Simulation summary

Within LDA, Sr/Nb co-substituted Pca2₁ ZrO2 (Sr on 3.12% of cation sites, Nb on 6.25% of cation sites) (fully relaxed, single Zr29Nb2SrO64 SQS) (remark: not checked against measurements) is found to have a lattice constant a of 5.220 Å, a lattice constant b of 5.021 Å and a lattice constant c of 5.039 Å.
layered hexagonal Zn0.67Mg0.33O with La donors on 12.5% of the cation sublattice and compensating metal-site vacancies on 6.25% of it, flat layers imposed (fully relaxed, single Zn23Mg16La6O48 SQS) was studied in PBEsol (remark: not checked against measurements), where its lattice constant a equals 3.507 Å and its lattice constant c equals 4.523 Å.
Within PBEsol, silicon carbide (SiC) (space group P6_3mc, hexagonal) (wurtzite) is found to have a lattice constant a of 3.078 Å and a lattice constant c of 5.051 Å.
layered hexagonal ZnO with Zr donors on 4.17% of the cation sublattice and compensating metal-site vacancies on 4.17% of it, flat layers imposed (fully relaxed, single Zn44Zr2O48 SQS) was studied in r2SCAN (remark: not checked against measurements), where its lattice constant a equals 3.432 Å and its lattice constant c equals 4.482 Å.
perovskite GdScO3 ((111) film at 0% biaxial strain, space group P21/c, pseudocubic axes a ≤ b ≤ c) was studied in PBEsol (remark: not checked against measurements; functionals give different space groups), where its lattice constant a equals 3.907 Å, its lattice constant b equals 3.975 Å, its lattice constant c equals 3.975 Å, its volume per formula unit equals 61.72 Å³, its mean bond angle at the anions that join octahedra equals 141.2 degrees and its largest deviation of a cell angle from 90° equals 1.0 degrees.
(La + V)-doped rutile TiO2 (16-f.u. cell, Ti sites substituted with 1 La and 1 V) (lowest-energy configuration found, relaxed to zero stress, space group P1, parent rutile axes with a ≤ b) was studied in r2SCAN+rVV10 (remark: not checked against measurements; the rutile cell is partly reconstructed; the rutile cell can't hold a distortion that may lower it), where its lattice constant a equals 4.630 Å, its lattice constant b equals 4.633 Å, its lattice constant c equals 3.007 Å, its volume per formula unit equals 32.25 Å³ and its largest deviation of a cell angle from 90° equals 1.2 degrees.
Within r2SCAN, Ca/Nb co-substituted Pca2₁ HfO2 (Ca on 6.25% of cation sites, Nb on 12.5% of cation sites) (fully relaxed, single Hf26Nb4Ca2O64 SQS) (remark: not checked against measurements) is found to have a lattice constant a of 5.254 Å, a lattice constant b of 5.027 Å and a lattice constant c of 5.078 Å.
Within r2SCAN, rock salt ZnO with Li on 4.17% of the cation sites and B on 4.17% of the cation sites (stress-free, one quasi-random Zn44Li2B2O48 cell) (remark: not checked against measurements) is found to have a lattice constant a of 4.267 Å.